SiO2, C migration by the interstitial mechanism, α-quartz, charge 0 by HSE (remark: The r2SCAN search in 72 sites also met a path whose top is at only about 2.5 eV; The lowest form's or the saddle's largest moves, in the smaller cell and then in HSE06, add up to over 0.8 Å, so HSE06's value is less sure; In earlier runs, with structures that HSE06 relaxed itself, its barrier was 3.09 eV, so r2SCAN's may not suit this or the later methods; this method missed its lab check) => migration barrier (in all three dimensions) 3.45 eV
zircon-type ZrSiO4, copper interstitial migration, singly positive by HSE (remark: this method missed its lab check) => migration barrier (along [0 0 1]) 0.05 eV